First-principles data

We ran transition-state theory on optB88-vdW//r²SCAN+rVV10 on the reaction N-H* + TiBr4 → N-TiBr3* + HBr on amorphous Si3N4 with 4.3 NH2 and 4.3 NH per nm² (1.16 nm² cell, gas at 10 Pa) (remark: not checked against measurements; its edge-sharing tetrahedra may be unusually reactive; one patch of a glass that a learned potential made; the adsorbed by-product has given its proton to another atom; the slab has a lower form) and found that its E_A (Arrhenius) for volatile product desorption at 250 °C is 0.53 eV and its log10[k_des(product) (s⁻¹)] at 250 °C is 11.0. When the reaction Mo(cht)(CO)3 → Mo(cht)(CO)2* + CO (Mo(cht)(CO)3 = tricarbonyl(cycloheptatriene)molybdenum) on non-crystalline Al2O3 with 7.2 surface OH groups per square nanometer (cell footprint 1.11 nm², gas pressure set to 10 Pa) is calculated with transition-state theory on HSE06-D3(BJ)//r²SCAN+rVV10 (remark: not checked against measurements; one patch of a glass that a learned potential made; the slab has a lower form), the E_A (Arrhenius) for volatile product desorption at 250 °C is 0.23 eV and the log10[k_des(product) (s⁻¹)] at 250 °C is 12.1. We ran transition-state theory on r²SCAN+rVV10 on the reaction C6H15O3Si* + H2 → Si(nPr)(OMe)3 + H* at a full inhibitor layer of trimethoxy(propyl)silane (bound by Si(nPr)(OMe)3 → SiC6H15O3* + ½ H2; 1.9 per nm²) on pristine Ru(0001) (cell footprint 1.57 nm², gas pressure set to 10 Pa) (remark: this method missed its lab check on layers' densities and losses; the reference surface relaxed to a lower form) and found that its E_A (Arrhenius) for volatile product desorption at 250 °C is 1.22 eV, its base-10 logarithm of the Arrhenius A factor for release of the gaseous product from the surface, in s⁻¹, at 250 °C is 19.8 and its log10[k_des(product) (s⁻¹)] at 250 °C is 8.1. We ran transition-state theory on r²SCAN+rVV10 on the reaction O-H* + Ru(EtCp)2 → O-Ru(EtCp)* + EtCpH (Ru(EtCp)2 = bis(ethylcyclopentadienyl)ruthenium) at a full inhibitor layer of butanethiol (bound by BuSH + OH* → C4H9S* + H2O; 3.1 per nm²), less one molecule per cell, on non-crystalline Ta2O5 with 4.7 surface OH groups per square nanometer (cell footprint 1.27 nm², gas pressure set to 10 Pa) (remark: not checked against measurements; one patch of a glass that a learned potential made; the slab has a lower form; with estimated vibrations) and found that its E_A (Arrhenius) for volatile product desorption at 250 °C is 1.14 eV, its base-10 logarithm of the Arrhenius A factor for release of the gaseous product from the surface, in s⁻¹, at 250 °C is 19.6 and its log10[k_des(product) (s⁻¹)] at 250 °C is 8.7. We ran transition-state theory on r²SCAN+rVV10 on the reaction [C2H3O2]* + Hf(MeCp)2Me2 → Me* + [C2H3O2]Hf(MeCp)2Me (Hf(MeCp)2Me2 = dimethylbis(methylcyclopentadienyl)hafnium) at a full inhibitor layer of acetic acid (bound by AcOH + OH* → C2H3O2* + H2O; 3.4 per nm²) on non-crystalline SiO2 with 4.1 surface OH groups per square nanometer (cell footprint 1.45 nm², gas pressure set to 10 Pa) (remark: not checked against measurements; one patch of a glass that a learned potential made; the separated products may be too high; the slab has a lower form; with estimated vibrations) and found that its E_A (Arrhenius) for volatile product desorption at 250 °C is 1.00 eV, its base-10 logarithm of the Arrhenius A factor for release of the gaseous product from the surface, in s⁻¹, at 250 °C is 18.9 and its log10[k_des(product) (s⁻¹)] at 250 °C is 9.3. When the reaction O-H* + Hf(OiPr)4 → O-Hf(OiPr)3* + iPrOH (Hf(OiPr)4 = tetraisopropoxohafnium) on amorphous WO3 with 4.1 OH/nm² (model of the native oxide on W) (cell footprint 1.46 nm², gas pressure set to 10 Pa) is calculated with transition-state theory on ωB97M-V//r²SCAN+rVV10 (remark: not checked against measurements; an upper limit; one patch of a glass that a learned potential made; other bonds change too), the E_A (Arrhenius) for volatile product desorption at 250 °C is 1.22 eV and the log10[k_des(product) (s⁻¹)] at 250 °C is 6.7. We ran transition-state theory on r²SCAN+rVV10 on the reaction O-H* + Ru(EtCp)2 → O-Ru(EtCp)* + EtCpH (Ru(EtCp)2 = bis(ethylcyclopentadienyl)ruthenium) on non-crystalline HfO2 with 6.7 surface OH groups per square nanometer (cell footprint 1.19 nm², gas pressure set to 10 Pa) (remark: not checked against measurements; one patch of a glass that a learned potential made) and found that its E_A (Arrhenius) for volatile product desorption at 250 °C is 1.26 eV, its base-10 logarithm of the Arrhenius A factor for release of the gaseous product from the surface, in s⁻¹, at 250 °C is 18.7 and its log10[k_des(product) (s⁻¹)] at 250 °C is 6.6. We ran transition-state theory on HSE06-D3(BJ)//r²SCAN+rVV10 on the reaction Si-H* + HfI4 → Si-I* + HfHI3 on Si(100)-2×1:H, with a single H on every dimer atom (cell footprint 1.18 nm², gas pressure set to 10 Pa) (remark: not checked against measurements) and found that its E_A (Arrhenius) for volatile product desorption at 250 °C is 1.21 eV and its log10[k_des(product) (s⁻¹)] at 250 °C is 6.5. We ran transition-state theory on rev-vdW-DF2//r²SCAN+rVV10 on the reaction N-H* + HfCl4 → N-HfCl3* + HCl on θ-TaN(0001), with a full layer of NH in the places of the next N (cell footprint 0.89 nm², gas pressure set to 10 Pa) (remark: not checked against measurements; its electronic state is in doubt) and found that its E_A (Arrhenius) for volatile product desorption at 250 °C is 0.32 eV and its log10[k_des(product) (s⁻¹)] at 250 °C is 11.2. We ran transition-state theory on r²SCAN+rVV10 on the reaction [S]* + Mo(CO)6 → [S]Mo(CO)5* + CO at a full inhibitor layer of benzenethiol (bound by PhSH → C6H5* + S* + ½ H2; 2.0 per nm²) on pristine Mo(110) (cell footprint 1.54 nm², gas pressure set to 10 Pa) (remark: not checked against measurements; with estimated vibrations) and found that its E_A (Arrhenius) for volatile product desorption at 250 °C is 1.55 eV, its base-10 logarithm of the Arrhenius A factor for release of the gaseous product from the surface, in s⁻¹, at 250 °C is 19.0 and its log10[k_des(product) (s⁻¹)] at 250 °C is 4.1. When the reaction OH* + aniline → NHPh* + H2O on hexagonal La2O3(0001) surface with a hydroxyl density of 10.0 OH/nm² (cell footprint 1.20 nm², gas pressure set to 10 Pa) is calculated with transition-state theory on rev-vdW-DF2//r²SCAN+rVV10 (remark: not checked against measurements; the slab has a lower form; the surface has many forms, and lower ones may exist), the E_A (Arrhenius) for volatile product desorption at 250 °C is 1.22 eV and the log10[k_des(product) (s⁻¹)] at 250 °C is 5.1. We ran transition-state theory on r²SCAN+rVV10 on the reaction OH* + EtOH → OEt* + H2O (EtOH = ethanol) on Cu2O(100) with bridging OH at an areal density of 5.6/nm², standing in for copper's native oxide (cell footprint 1.43 nm², gas pressure set to 10 Pa) (remark: not checked against measurements) and found that its E_A (Arrhenius) for volatile product desorption at 250 °C is 0.42 eV, its base-10 logarithm of the Arrhenius A factor for release of the gaseous product from the surface, in s⁻¹, at 250 °C is 15.7 and its log10[k_des(product) (s⁻¹)] at 250 °C is 11.7.